Simulation summary

With r2SCAN with HSE06 band edges, we obtain for Na_i in cubic boron monoarsenide (chemical potentials referenced to the elemental phases) (remark: a lower state may be missing; not checked against measurements) a midgap formation energy of 4.00 eV and a q minimizing the formation energy E_f(q) at EF = Eg/2 above the VBM of 1 e. Calculations on Zr on Ti's site in tetragonal BaTiO3 (P4mm) (with the pure elements as reservoirs) with HSE06 (remark: the perfect host is probably unstable at 0 K; a hybrid suits this metal reservoir poorly; not checked against measurements) yield a midgap formation energy of -0.85 eV, a q minimizing the formation energy E_f(q) at EF = Eg/2 above the VBM of 0.00 e and an energy of formation for net charge 0 with the electron chemical potential at the VBM of -0.85 eV. With rev-vdW-DF2 with HSE06 band edges, we obtain for Ti_i in monoclinic diarsenic triselenide (chemical potentials referenced to the elemental phases) (remark: a lower state may be missing; not checked against measurements) a midgap formation energy of -0.96 eV and a q minimizing the formation energy E_f(q) at EF = Eg/2 above the VBM of 0.00 e. With rev-vdW-DF2 with HSE06 band edges, we obtain for Ru_i in 3C-carborundum (chemical potentials referenced to the elemental phases) (remark: a lower state may be missing; not checked against measurements) a midgap formation energy of 6.44 eV and a q minimizing the formation energy E_f(q) at EF = Eg/2 above the VBM of 2 e. Calculations on Ta_Si in zincblende Ge0.5Si0.5 (F-43m, no. 216) (chemical potentials referenced to the elemental phases) with HSE06 (remark: a hybrid suits this metal reservoir poorly; not checked against measurements) yield a midgap formation energy of 3.74 eV, a q minimizing the formation energy E_f(q) at EF = Eg/2 above the VBM of 0.00 e, an energy of formation for net charge +1 with the electron chemical potential at the VBM of 3.33 eV, an energy of formation for net charge 0 with the electron chemical potential at the VBM of 3.74 eV and an energy of formation for net charge -1 with the electron chemical potential at the VBM of 4.50 eV. Calculations on Mo_i in alpha-quartz germanium(IV) oxide (chemical potentials referenced to the elemental phases) with r2SCAN with HSE06 band edges (remark: a lower state may be missing; an unsure finite-size correction; not checked against measurements) yield a midgap formation energy of 1.74 eV and a q minimizing the formation energy E_f(q) at EF = Eg/2 above the VBM of 3 e. Calculations on K_i in β-trisilicon tetranitride (P63/m, no. 176) (chemical potentials referenced to the elemental phases) with rev-vdW-DF2 with HSE06 band edges (remark: a lower state may be missing; not checked against measurements) yield a midgap formation energy of 1.32 eV and a q minimizing the formation energy E_f(q) at EF = Eg/2 above the VBM of 1 e. With rev-vdW-DF2 with HSE06 band edges, we obtain for Sn_Zn in ZnSe (zinc monoselenide) (chemical potentials referenced to the elemental phases) (remark: not checked against measurements) a midgap formation energy of 1.84 eV and a q minimizing the formation energy E_f(q) at EF = Eg/2 above the VBM of 1 e. With HSE06, we obtain for Fe_Y in monoclinic Al3N4Y (Cm, no. 8) (atomically ordered alloy, each species in equilibrium with its pure elemental phase) (remark: a hybrid suits this metal reservoir poorly; not checked against measurements) a midgap formation energy of 1.44 eV, a q minimizing the formation energy E_f(q) at EF = Eg/2 above the VBM of 0.00 e, an energy of formation for net charge +1 with the electron chemical potential at the VBM of 0.77 eV, an energy of formation for net charge 0 with the electron chemical potential at the VBM of 1.44 eV and an energy of formation for net charge -1 with the electron chemical potential at the VBM of 4.35 eV. With r2SCAN with HSE06 band edges, we obtain for Si_Sc in cubic scandium sesquioxide (substitutional on Wyckoff site 24d with 6 oxygen atoms around it at a mean 2.12 Å, each species in equilibrium with its pure element) (remark: not checked against measurements) a midgap formation energy of 3.29 eV and a q minimizing the formation energy E_f(q) at EF = Eg/2 above the VBM of 1 e. With rev-vdW-DF2 with HSE06 band edges, we obtain for As_Te in 2H-molybdenum(IV) telluride (chemical potentials referenced to the elemental phases) (remark: not checked against measurements) a midgap formation energy of 0.51 eV and a q minimizing the formation energy E_f(q) at EF = Eg/2 above the VBM of -1 e. Calculations on Sn_P in GaP (gallium monophosphide) (chemical potentials referenced to the elemental phases) with r2SCAN with HSE06 band edges (remark: not checked against measurements) yield a midgap formation energy of 2.32 eV and a q minimizing the formation energy E_f(q) at EF = Eg/2 above the VBM of -1 e. With rev-vdW-DF2 with HSE06 band edges, we obtain for interstitial B in 2H-MoS2 (P63/mmc) (with the pure elements as reservoirs) (remark: a lower state may be missing; not checked against measurements) a midgap formation energy of 3.14 eV and a q minimizing the formation energy E_f(q) at EF = Eg/2 above the VBM of -1 e. With rev-vdW-DF2 with HSE06 band edges, we obtain for O_F in sellaite (magnesium difluoride) (chemical potentials referenced to the elemental phases) (remark: not checked against measurements) a midgap formation energy of 4.01 eV and a q minimizing the formation energy E_f(q) at EF = Eg/2 above the VBM of 0.00 e. Calculations on Si_P in InP (indium monophosphide) (chemical potentials referenced to the elemental phases) with rev-vdW-DF2 with HSE06 band edges (remark: not checked against measurements) yield a midgap formation energy of 1.55 eV and a q minimizing the formation energy E_f(q) at EF = Eg/2 above the VBM of -1 e. With HSE06, we obtain for Y_Si in zircon-type hafnium(IV) silicate (chemical potentials referenced to the elemental phases) (remark: a hybrid suits this metal reservoir poorly; not checked against measurements) a midgap formation energy of 2.88 eV, a q minimizing the formation energy E_f(q) at EF = Eg/2 above the VBM of -1 e, an energy of formation for net charge 0 with the electron chemical potential at the VBM of 4.79 eV and an energy of formation for net charge -1 with the electron chemical potential at the VBM of 6.49 eV. Calculations on Co_Sc in monoclinic ordered Sc0.125Al0.875N (Cm, no. 8) (atomically ordered alloy, each species in equilibrium with its pure elemental phase) with HSE06 (remark: a hybrid suits this metal reservoir poorly; not checked against measurements) yield a midgap formation energy of 3.46 eV, a q minimizing the formation energy E_f(q) at EF = Eg/2 above the VBM of -1 e, an energy of formation for net charge +2 with the electron chemical potential at the VBM of 2.68 eV, an energy of formation for net charge +1 with the electron chemical potential at the VBM of 2.99 eV, an energy of formation for net charge 0 with the electron chemical potential at the VBM of 3.81 eV and an energy of formation for net charge -1 with the electron chemical potential at the VBM of 6.15 eV. Calculations on Ni_Al in AlN (aluminium nitride) (chemical potentials referenced to the elemental phases) with HSE06 (remark: a hybrid suits this metal reservoir poorly; not checked against measurements) yield a midgap formation energy of 3.99 eV, a q minimizing the formation energy E_f(q) at EF = Eg/2 above the VBM of -1 e, an energy of formation for net charge +1 with the electron chemical potential at the VBM of 4.36 eV, an energy of formation for net charge 0 with the electron chemical potential at the VBM of 4.58 eV, an energy of formation for net charge -1 with the electron chemical potential at the VBM of 6.79 eV and an energy of formation for net charge -2 with the electron chemical potential at the VBM of 11.54 eV. Calculations on Mo_i in tausonite (strontium titanium trioxide) (chemical potentials referenced to the elemental phases) with HSE06 (remark: a lower state may be missing; a hybrid suits this metal reservoir poorly; not checked against measurements) yield a midgap formation energy of 1.45 eV, a q minimizing the formation energy E_f(q) at EF = Eg/2 above the VBM of 5 e, an energy of formation for net charge +5 with the electron chemical potential at the VBM of -6.88 eV, an energy of formation for net charge +4 with the electron chemical potential at the VBM of -4.76 eV, an energy of formation for net charge +2 with the electron chemical potential at the VBM of 0.48 eV and an energy of formation for net charge +1 with the electron chemical potential at the VBM of 3.32 eV. Calculations on B_i in cubic ordered In0.75Al0.25As (P-43m, no. 215) (atomically ordered alloy, each species in equilibrium with its pure elemental phase) with r2SCAN+rVV10 with HSE06 band edges (remark: a lower state may be missing; not checked against measurements) yield a midgap formation energy of 3.24 eV and a q minimizing the formation energy E_f(q) at EF = Eg/2 above the VBM of 1 e. With r2SCAN+rVV10 with HSE06 band edges, we obtain for Li_W in 2H-tungsten(IV) selenide (chemical potentials referenced to the elemental phases) (remark: a lower state may be missing; not checked against measurements) a midgap formation energy of 2.77 eV and a q minimizing the formation energy E_f(q) at EF = Eg/2 above the VBM of -1 e. With HSE06, we obtain for Al_Te in paratellurite (tellurium(IV) oxide) (chemical potentials referenced to the elemental phases) (remark: not checked against measurements) a midgap formation energy of -4.51 eV, a q minimizing the formation energy E_f(q) at EF = Eg/2 above the VBM of -1 e, an energy of formation for net charge -1 with the electron chemical potential at the VBM of -2.40 eV and an energy of formation for net charge -3 with the electron chemical potential at the VBM of 3.81 eV. With HSE06, we obtain for K_i in polar orthorhombic zirconium(IV) oxide (chemical potentials referenced to the elemental phases) (remark: a lower state may be missing; not checked against measurements) a midgap formation energy of 5.44 eV, a q minimizing the formation energy E_f(q) at EF = Eg/2 above the VBM of 1 e, an energy of formation for net charge +1 with the electron chemical potential at the VBM of 2.67 eV and an energy of formation for net charge 0 with the electron chemical potential at the VBM of 7.17 eV. With rev-vdW-DF2 with HSE06 band edges, we obtain for Rh_Ga in β-gallium sesquioxide (Wyckoff position 4i, 6-fold coordinated by O at 2.00 Å on average, Δμi = 0 for all elements (elemental references)) (remark: not checked against measurements) a midgap formation energy of 3.10 eV and a q minimizing the formation energy E_f(q) at EF = Eg/2 above the VBM of 0.00 e.